DFT results

formula & symmetry & system & functional & result \\
\hline
orthorhombic Al4 As3 Ga2 N3 & Pmm2, no. 25 & - & PBEsol & volume per atom 16 Å3/atom \\
rhombohedral Bi1 O6 Sb1 Sr2 & R-3, no. 148 & - & BLYP & hole eff. mass (directional harmonic avg.) 1.116 m0 \\
HfAgNiAl & P63mc & - & AM05 & formation enthalpy -0.3 eV atom⁻¹ \\
In4Se3S & R3m & +1% uniaxial strain along [11-20] & MACE-MPA-0+D3(BJ) (machine-learned potential) & energy difference ΔE with respect to the unstrained lattice 0.508 meV/atom; stress along the uniaxial loading direction (positive for tension) 0.550 GPa \\